Within r²SCAN-D4, framework Ti in STF-type SiO₂ (4 Ge) is found to have a CH3CN binding energy of 70.6 kJ mol⁻¹, a mass per unit volume of 2.07 g/cc and a Df of 4.6 Å.